Q: What does PBEsol ΔSCF on r2SCAN+rVV10 geometries give for a C atom (in CH3; bonded to 3 H, and to O of the surface) of reacted AlHMe2 (split into CH3Al (on Ir and O), H (on Ir) and CH3 (on O)) on Ir(111)-(2×2)-O (θ = 1/4, fcc sites) (coverage = 0.98/nm2) (remark: not checked against measurements; other products may be lower)?
A: The core-level C 1s binding-energy shift (relative to C bonded to 3 H and Al in gaseous AlHMe2, after adding the adsorbate-free surface's work function) is 1.47 eV.

Task: estimate the PBEsol ΔSCF on r2SCAN geometries result for Ti on C's site in C (Fd-3m) (charge 0, atom: C with 4 C at 1.53 to 1.58 Å and 1 Ti at 2.54 Å, 2.5 Å from the defect) (remark: such values missed their lab check).
Answer: core-level C 1s binding-energy shift (relative to the perfect crystal) 0.49 eV

Q: What does r2SCAN ΔSCF on r2SCAN+rVV10 geometries give for a C atom (bonded to H, N and 2 C; one of 2 alike) of intact adsorbed SiH3(NiPr2) on bare RuAl(110) (coverage 1.00 per nm²) (remark: not checked against measurements; at best metastable, as a reacted form is lower)?
A: The core-level C 1s binding-energy shift (relative to C bonded to H, N and 2 C in gaseous SiH3(NiPr2), after adding the adsorbate-free surface's work function) is -0.77 eV, the initial-state part of the C 1s shift (relative to C bonded to H, N and 2 C in gaseous SiH3(NiPr2), after adding the adsorbate-free surface's work function) is 0.99 eV and the final-state (screening) part of the C 1s shift (relative to C bonded to H, N and 2 C in gaseous SiH3(NiPr2), after adding the adsorbate-free surface's work function) is -1.76 eV.

Q: What does r2SCAN ΔSCF on r2SCAN+rVV10 geometries give for a C atom (in CH3O3S; bonded to 3 H and S) of reacted MeSO3H (split into CH3O3S (on Ru) and H (on O)) on Ru(0001)-(2×2) with 0.25 ML of O in hcp sites (coverage = 0.99/nm2) (remark: not checked against measurements; other products may be lower; the hole is probably overscreened in this small cell)?
A: The core-level C 1s binding-energy shift (relative to C bonded to 3 H and S in gaseous MeSO3H, after adding the adsorbate-free surface's work function) is -0.47 eV and the final-state (screening) part of the C 1s shift (relative to C bonded to 3 H and S in gaseous MeSO3H, after adding the adsorbate-free surface's work function) is -1.67 eV.